DFT results

crystal  symmetry  case  method  remark  result  experiment
wurtzite cadmium oxide  P6_3mc, hexagonal  started as wurtzite  r2SCAN  -  ΔHf -1.18 eV/atom  CdO (monteponite, Fm-3m): formation enthalpy -1.338 eV/atom
AgGa2BiTe2 (silver gallium bismuth telluride)  I-4m2, tetragonal  -  LDA  -  volume 29.4 A^3/atom  -
ZrW2AlC2 (zirconium tungsten aluminum carbide)  P6_3/mmc, hexagonal  -  HSE06  -  calculated energy band gap 0.00 eV  -
TaZrMoP3  R3  -  PET-OMAD-S (machine-learned potential)  without LO-TO splitting  highest phonon wavenumber at q = 0 (without LO–TO splitting) 403 1/cm  -
AgTl2GaF6 (silver thallium gallium fluoride)  P-3m1, trigonal  -  r2SCAN  without LO-TO splitting  highest phonon wavenumber at q = 0 (without LO–TO splitting) 506 1/cm  -
NbMo2SiC4  P3m1  -  optB86b-vdW  -  volume 12.3 A^3/atom  -
La2YLuO6 (lanthanum yttrium lutetium oxide)  P-6m2, hexagonal  -  PBEsol  -  reciprocal of the direction-averaged inverse hole effective mass 1.645 m₀; arithmetic mean of the Voigt and Reuss shear moduli 38.03 GPa; Hill Young's modulus EH 102.1 GPa; elastic stiffness coefficient c11 140.7 GPa; elastic stiffness coefficient c12 92.04 GPa; elastic stiffness coefficient c13 52.93 GPa  -
InGa3P2As2  P-4m2  -  PBEsol  -  calculated lowest direct band-gap energy E_dir 0.627 eV  -
Hf2Ta3VC6  P3m1  -  SG4  -  DOS within ~0.4 eV of EF 0.305 states/eV per atom  -
CaZn5O6 (calcium zinc oxide)  P31m, trigonal  -  rigid-ion Morse (force field)  without LO-TO splitting  highest phonon wavenumber at q = 0 (without LO–TO splitting) 689 1/cm  -
CaYAgTe3  Cmcm  -  HSE12s+SOC  -  calculated energy band gap 1.12 eV  -
V-Cr-Mn compound V4CrMn  P4/mmm, tetragonal  -  LDA  -  volume 11.8 A^3/atom  -